First-principles data

[DFT-HSE06] Mg3Pb4S7 in R-3m, neutral S vacancy (V(S)) (site 2 of 4), 42-atom supercell: calculated maximum gap around the Fermi energy = 0.575 eV, calculated occupied-unoccupied gap = 0.575 eV
[DFT-r2SCAN] VSe in Cmcm, Hf atom occupying a vanadium lattice site (Hf(V)), 1 out of 16: calculated maximum gap around the Fermi energy = 0.526 eV, calculated occupied-unoccupied gap = 0.077 eV